DFT results

With r²SCAN+rVV10, we obtain for Zn-Ti co-doped wurtzite AlN with 8.33% Zn and 8.33% Ti on the cation sites ((0001) film, equibiaxial strain +2%, one SQS realization (Al40Zn4Ti4N48), lowest unconstrained path found for polarization switching in 48 f.u.) (remark: not checked against measurements) a barrier height for polarization switching of 73.0 meV per formula unit.
Calculations on interstitial Zn near the interface of amorphous HfO2 on amorphous InGaZn4O7 (1.0 Å into the amorphous InGaZn4O7 from interface 2, bonded to 4 O at charge +2) with DFT-HSE06 (remark: one site in one model; the defect moves or rebonds away from this site) yield a net spin polarization N↑ − N↓ in charge state +2 of 0.00 μ_B, a d_min of the Zn atom (bond to O, q = +2) of 1.929 Å and a q_IAO(Zn), charge state +2 of 1.49 e.
Calculations on a lithium–zinc defect pair (Li_{Ga}–Zn_{Ga}) in GaN (net spin moment: 1 μB for charge 0, 2 μB for charge -1, metastable defect configuration for charge -1) with DD-r²SCAN (remark: from an extrapolated curve; such barriers missed their lab check, and real ones can be far lower) yield an electron capture barrier Eb (classical, CCD, initial charge state q = 0) of 0.04 eV, a nonradiative electron capture barrier in the Marcus approximation, charge state 0 before capture of 0.03 eV, a classical thermal barrier for hole capture from the 1D configuration-coordinate model, starting charge state -1 of 1.55 eV and a ΔEb for h⁺ capture (Marcus), initial charge state -1 of 0.93 eV.
Calculations on an extra Si atom in amorphous Ru50Ti50 (relaxed from the largest voids, mean over sites) with RPBE on r²SCAN geometries (remark: not checked against measurements; a learned potential made the glass; the glass settled further at some sites; some hops end in hardly any well) yield an E_sol at the TS of the minimum-barrier hop (vs. bulk Si) of -0.19 eV.
With LC-ωPBE-D3(BJ)/SMD//B3LYP-D4, we obtain for aqueous H2PO4⁻ scission of the Si-O bond of Si(OH)2-O within the cyclic cluster Si(OH)2O(SiH2O)3, a SiO2 model (explicit solvation by 3 further H2O, 1 mol dm⁻³ etchant, by an associative mechanism) (remark: this method missed its lab check) a relative Gibbs energy of the pre-reactive complex (25 °C, separated reactants as zero) of 6.3 kJ mol⁻¹, a Gibbs free energy of the first transition state (Si-O bond formation) relative to the separated reactants at 25 °C of 41.4 kJ mol⁻¹, a G_rel of the 1st intermediate (adduct, T = 25 °C, referenced to separated reactants) of 33.9 kJ mol⁻¹, a ΔG(separated reactants → TS2) at 25 °C (H transfer) of 61.9 kJ mol⁻¹, a ΔG(separated reactants → adduct Int2) at 25 °C of 62.8 kJ mol⁻¹ and a Gibbs free energy of the product complex relative to the separated reactants at 25 °C of 2.8 kJ mol⁻¹.
Calculations on the band of the bend of OH bonded to Zn (one mode per cell) at the reacting site before the step Zn-O-H* + Hf(NMe2)4 → Zn-O-Hf(NMe2)3* + HNMe2 (earlier: ZnMe2 binds at O-H and loses Me as CH4, then H2O replaces the grafted group's Me with OH, releasing CH4) on α-cristobalite SiO2(101) with a single-silanol density of 4.9 nm⁻² (lateral cell size 1.6 nm²) with DFT-PBEsol (remark: not checked against measurements; rough, from few k-points) yield a sum of the two in-plane components of the infrared intensity per cell of 50 km/mol.
With DFT-r2SCAN, we obtain for one O atom captured by the N monovacancy in ZrN (space group Fm-3m, #225) (nearest neighbors of O: 6 Zr) a minimum O-Zr distance of 2.37 Å and an off-center displacement of O from the vacancy at the nearest ideal N site of 0.00 Å.
With HSE06 (partly with r²SCAN force constants) + T-matrix and Boltzmann transport, we obtain for a selenium dopant on an oxygen site (Se_{O}) in monoclinic Ga2O3 (O site of threefold coordination with two octahedrally coordinated Ga neighbors, +2 charge state, Se displaced off the site, without free-carrier scattering, defect density 1×10^20 cm^-3, orientation-averaged) (remark: the same calculation in r2SCAN missed its lab check on dopants that give free carriers; the defect's scattering is probably a little low; probably a little high, from the phonon mesh) a relative reduction in κph (300 K) of 26 % and a 300 K thermal resistivity rise due to defects of 22 m K/kW.
With DFT-PBEsol, we obtain for Co (space group Fm-3m, #225) (under (111)[11-2] shear, all other stress components relaxed) a μ_tot per 1-atom cell (shear strain γ = 0%) of 1.61 μ_B, a μ_tot per 1-atom cell (shear strain γ = 1.4%) of 1.61 μ_B, a μ_tot per 1-atom cell (shear strain γ = 3.5%) of 1.61 μ_B and a μ_tot per 1-atom cell (shear strain γ = 7%) of 1.62 μ_B.
With DFT-r2SCAN, we obtain for Ge on In's site at the In core of the Lomer edge dislocation in InP (space group F-43m) (Burgers vector 1/2⟨110⟩, line along ⟨110⟩, glide plane (001), core structure: 5/7 ring, one defect per 16.7 Å of line) (remark: the crystal between the cell's cores is strongly sheared) a nearest-neighbor distance of Ge at the dislocation core, charge state +1 of 2.30 Å, a q_Löwdin(Ge) at the dislocation core, defect charge q = +1 of 0.35 e, a lowest-energy site to core center distance (q = +1) of 4.9 Å and a ΔV/V (Voronoi) of its most favorable site in the clean core (q = +1) of -9.2 %.
With DFT (LDA), we obtain for polar orthorhombic (Pca21) Hf0.5Zr0.5O2 with Ba on 6.25% of the cation sites and compensating vacancies on 3.12% of the O sites ((111) film, εxx = εyy = 0%, single SQS cell (Hf15Zr15Ba2O62)) (remark: not checked against measurements) a mean static dielectric constant at fixed strain of 23.3, a static dielectric constant perpendicular to the film plane at constant strain of 23.8, a one third of the trace of the optical dielectric tensor of 5.27, a clamped static relative permittivity along a (long axis) of 21.0, a constant-strain static dielectric constant, b-axis component of 23.6 and a static dielectric constant parallel to the polarization axis c at constant strain of 25.3.
With harmonic transition-state theory on RPBE//rev-vdW-DF2, we obtain for the reaction Hf(CH3)2Cp2* + H* → Hf(CH3)2(Cp)* + CpH* on Si-terminated HfSi(210) (axes b < c < a) (remark: only an estimate, as no saddle converged) a 200 °C forward rate constant per site at unit coverages, log10(k/s⁻¹) of -5.2, a 300 °C forward rate constant per site at unit coverages, log10(k/s⁻¹) of -2.1, a 400 °C forward rate constant per site at unit coverages, log10(k/s⁻¹) of 0.1 and a log₁₀(k_−1/s⁻¹), reverse step, per site with θ = 1 for each reacting adsorbate, T = 300 °C of 2.1.